First-principles data

Q: What does revPBE give for a sheet of YCI (+4.5% uniaxial strain in its plane, at right angles to a shortest lattice vector)?
A: The work function is 4.38 eV.

Task: estimate the DFT (PBEsol) result for a sheet of PdTaVS6.
Answer: work function 5.29 eV

Task: estimate the RPBE result for a sheet of SbVTe4.
Answer: work function 4.92 eV

Q: What does DFT (r2SCAN) give for a freestanding sheet of Mo₂ZrSe₆ (in the unit cell of Hf₂ZrSe₆)?
A: The work function is 5.81 eV.

Task: estimate the DFT-LDA result for a freestanding sheet of TiSnS₂Se₂.
Answer: work function 6.08 eV

Task: estimate the DFT (PBE) result for a freestanding sheet of TaWS₄ (ε_biax = +1.5% in plane).
Answer: work function 5.86 eV

Task: estimate the RPBE result for a freestanding sheet of WTaTe₄ (ε_biax = +1.5% in plane).
Answer: work function 4.77 eV

Q: What does DFT (PBE) give for a freestanding sheet of Ta₂PdS₆ (ε_biax = +1% in plane)?
A: The work function is 5.67 eV.

Task: estimate the vdW-DF result for a freestanding sheet of IrO₂ (iridium oxide) (ε_biax = +1% in plane).
Answer: work function 6.81 eV

Task: estimate the DFT (PBEsol) result for a freestanding sheet of GeSb₂S₄ (in the unit cell of GeSb₂Se₄) (remark: doubtful).
Answer: work function 6.41 eV

Task: estimate the DFT (PBEsol) result for a freestanding sheet of SnCuO₂ (ε_yy = +4.5%, other strain components zero, y in-plane and ⊥ shortest lattice vector).
Answer: work function 5.33 eV

Q: What does DFT (PBEsol) give for a sheet of Hf3TaS6Se2?
A: The work function is 5.27 eV.

Task: estimate the DFT (r2SCAN) result for a freestanding sheet of TiTe₂ (titanium ditelluride).
Answer: work function 4.96 eV

Task: estimate the DFT (r2SCAN) result for a freestanding sheet of TiSSe (remark: doubtful).
Answer: work function 5.45 eV

Q: What does DFT (PBE) give for a freestanding sheet of ZrMoSe₄ (ε_yy = +2%, other strain components zero, y in-plane and ⊥ shortest lattice vector) (remark: doubtful: the result may have an error that comes from the set-up or the analysis)?
A: The work function is 5.62 eV.

Task: estimate the DFT (r2SCAN) result for a freestanding sheet of TaWS₂Se₂ (in-plane uniaxial ε = -0.8%, ⊥ shortest lattice translation) (remark: doubtful).
Answer: work function 5.70 eV

Q: What does DFT (PBE) give for a sheet of MoReSe4 (+2.25% uniaxial strain along a shortest lattice vector)?
A: The work function is 4.23 eV.

Q: What does RPBE give for a freestanding sheet of NbW₃Se₈ (in the unit cell of NbW₃S₈)?
A: The work function is 5.12 eV.

Task: estimate the DFT (PBEsol) result for a freestanding sheet of WTe₂ (tungsten ditelluride) (in-plane uniaxial ε = +1%, ⊥ shortest lattice translation).
Answer: work function 4.46 eV

Task: estimate the DFT (PBE) result for a freestanding sheet of TaAsCl (ε = +3.2% along the shortest lattice translation, zero transverse strain) (remark: doubtful).
Answer: work function 5.27 eV

Task: estimate the hybrid DFT (HSE06) result for a freestanding sheet of SrSbSe₂Br (remark: doubtful: this k-mesh is coarse for a metal).
Answer: work function 5.09 eV

Task: estimate the DFT (PBEsol) result for a freestanding sheet of ordered Hf₀.₅Zr₀.₅Se₁.₅Te₀.₅ (ε_biax = +0.5% in plane).
Answer: work function 5.02 eV

Q: What does DFT (PBE) give for a freestanding sheet of MoNbTe₄?
A: The work function is 5.07 eV.

Q: What does SCAN give for a freestanding sheet of ordered WS₀.₅Se₁.₅ (ε_biax = +0.5% in plane)?
A: The work function is 5.29 eV.